Calculations on Mg2Sc2Co (I4/mmm) with PBEsol+SOC yield a theoretical energy band gap of 0.0 eV. With PBEsol, we obtain for Au3C6KN6Rh (#149) an atomic volume of 17 Å3/atom. With HSE06+D3, we obtain for C7H8N4S (#4) (pressure: 1 GPa) a unit-cell edge length a of 4.199 Å, a cell length b of 5.330 Å, a c-axis length of 16.96 Å, a ρ of 1.578 g/cm^3, a mean nearest-neighbour distance of 1.187 Å and a min. H–1NN distance of 1.024 Å. Calculations on Zr6NiBi2 (P-62m) with LDA yield a DOS near E_F (about ±0.2 eV) of 0.782 states/eV per atom. With HSEsol, we obtain for TaO2 (I41/a) (+3% shear strain between [110] and [001]) a hole conductivity effective mass (directional harmonic mean) of 2.433 m_e, an energy difference ΔE with respect to the unstrained lattice of 3.369 meV per atom and a shearing stress (τ) of 3.139 GPa. Calculations on a two-dimensional structure of GeSeTe (in the unit cell of PtSeTe) with LDA (remark: doubtful: a control may not isolate what it is meant to, or may not be quite as described) yield a DOS near E_F (about ±0.2 eV) of 0.796 states/eV per atom. With r2SCAN+SOC, we obtain for NbW7 (P4/mmm) (at 16 GPa) an atomic volume of 15 Å3/atom. Calculations on MgRh2Ta (#123) with PBEsol+SOC (remark: doubtful: it relaxed to a cell whose proportions differ from the given one's by over 8%; without LO-TO splitting) yield a top zone-centre optical mode of 318 cm-1.